Computed values

[rev-vdW-DF2] (101) surface of α-cristobalite SiO₂ with 4.9 Q³ silanols/nm², band of the rock of CH3 bonded to Si (mixed with the antisymmetric Si-C stretch of CH3 bonded to Si; the 2nd highest in wavenumber of 3 such; 2 modes per cell) at the reacting site before the step O-SiMe3* + SiH2Cl2 → O-SiH2Cl* + SiMe3Cl (earlier: SiMe3(NMe2) binds at O-H and loses NMe2 as HNMe2), cell covering 1.6 square nanometres (remark: not checked against measurements): surface-normal component of the infrared intensity per cell = 0.2 km/mol